DFT results

Cu₃NbSeTe₃ in R3m | WC | theoretical smallest valence-to-conduction band gap at the same k-point 1.409 eV